Calculated properties

compound & system & method & remark & result \\
\hline
carbon interstitial (C_i) in the vicinity of the Al$_{2}$O$_{3}$–4H-SiC(0001) interface & 0.6 Å into the amorphous Al$_{2}$O$_{3}$ from interface 2, the C face, (000-1), of 4H-SiC against Al$_{2}$O$_{3}$, bonded to 1 C + 1 O at charge +2, bonded to 1 Al + 1 C + 1 O at charge -4 & TASK & one site in one model; one charge is only metastable; includes a wider rearrangement of the stack; the same calculation in HSE06 missed its lab check & ε(+2/0) − E$_{VBM}$, 4H-SiC -0.78 eV; ε(+1/0) − E$_{VBM}$, 4H-SiC -2.07 eV \\
alpha-alumina & hafnium at the aluminum position adjacent to lanthanum at the aluminum position, charge 0, spin 1/2, about C3 symmetry, nucleus: O with 2 Al at 1.83 to 1.84 Å, 1 Hf at 2.11 Å and 1 La at 2.48 Å, 2.11 Å from the atom with the most spin, mean of 3 alike & HSE06 & - & ¹⁷O isotropic hyperfine coupling constant -1.90 MHz; A$_{dip}$(¹⁷O) (A∥ = A$_{iso}$ + 2A_dip) -3.62 MHz; quadrupolar coupling constant χ of oxygen-17 -3.55 MHz; EFG asymmetry (V$_{xx}$ − V$_{yy}$)/V$_{zz}$ 0.46; Voronoi atomic spin population ρ 0.050 electrons; local p-channel spin population (PAW-sphere projection) 0.008 electrons \\
In-Ga-Zn oxide (amorphous, 4:2:3 metal atomic ratio) & In atom (bonded to 4 O; to 5 O without the defect; 2.52 Å from the defect) at an O vacancy with one H 2.8 Å away (charge -1; as H on metal; the missing O was bonded to 3 In; the metals nearest to the vacant site are In at 1.9 Å, In at 2.0 Å, In at 2.5 Å, In at 3.1 Å and In at 3.2 Å) & r2SCAN & not checked against measurements; a learned potential made the glass; metals trap two of the electrons, and in HSE06 such forms are almost never as stable as charge +1; without the cell's charged background, about 0.2 eV higher per unit of positive charge; with the core hole its sign may differ & initial-state contribution to the In 1s binding energy shift from the average over In atoms in the defect-free film 0.27 eV; In 1s binding energy shift without final-state effects, relative to the same atom in the absence of the defect 0.39 eV \\
In-Ga-Zn oxide (amorphous, 3:1:2 metal atomic ratio) & hydroxyl's O at interstitial H (charge +1) & HSE06 ΔSCF on r2SCAN geometries & a learned potential made the glass; without the cell's charged background, about 0.2 eV higher per unit of positive charge; some sites aren't minima in HSE06; some sites include a lasting rearrangement of the glass & average O 1s binding energy shift of 29 sites with respect to the O average in the defect-free film 1.48 eV; O 1s core-level shift (CLS) from the mean O 1s BE of the defect-free film, minimum across 29 sites 0.74 eV; highest O 1s core-level shift among 29 sites, relative to the mean O 1s binding energy of the defect-free film 2.10 eV; O 1s core-level binding energy shift relative to the O average in the defect-free film, averaged over the 9 sites bonded to 2 In and 1 Zn 1.54 eV; O 1s ⟨ΔE$_{b}$⟩ over the 6 sites with bonds to 3 In (zero at the mean O binding energy of the film without defects) 1.57 eV \\
O vacancy near the interface of amorphous Al$_{2}$O$_{3}$ on bixbyite In$_{2}$O$_{3}$(001) & 1.1 Å into the amorphous Al2O3 from interface 2, at a site bonded to 3 Al + 1 In, Fermi level at the VBM of bixbyite In2O3, against O2 molecules & HSE06 & one site in one model; a nearby site is lower; a lower state of another sort isn't counted; not converged with the cell's size; a lower structure may be missing; not checked against measurements & formation energy of the +2 charge state -2.33 eV \\
F_i in a-In-Ga-Zn-O (In:Ga:Zn = 3:1:1) & site where it relaxes to a fluoride ion in the -1 charge state, d(F–In) = 2.17, 2.29, 2.35 Å, E$_{F}$ = E$_{C}$, μ_F = ½E(F$_{2}$) & DD-PBE0 & a learned potential made the glass; not checked against measurements; one site in one model & energy required to form the defect in charge state -1 -3.49 eV \\
chlorinated monoclinic HfO$_{2}$(-111) (2.3 terminal Cl nm⁻², 6.9 bridging Cl nm⁻²) & one impact of a neutral 15 eV Ar atom, incident along the normal, aimed at a point 0.1 Å from the highest Hf atom, on a line that passes 0.10 Å from Hf at the top and 1.27 Å from O 1.5 Å below the top, slab at 0 K, at the moment of the greatest force on the projectile & r2SCAN & not checked against measurements; one trajectory, not a mean & E$_{pot}$ − E$_{pot}$(slab at rest, projectile at ∞) 10.37 eV \\
H abstraction from SiH$_{4}$* forming SiH$_{3}$* and H* on Ir(111) functionalized with 1.9 acac per nm² & 1.61 nm² cell, acac: acetylacetonate & RPBE//rev-vdW-DF2 & not checked against measurements; an adsorbed state may be short-lived; it may split as it lands; a bond is so stretched that an adsorbate may be little more than its pieces & reaction energy at infinite separation of the adsorbed species -1.76 eV \\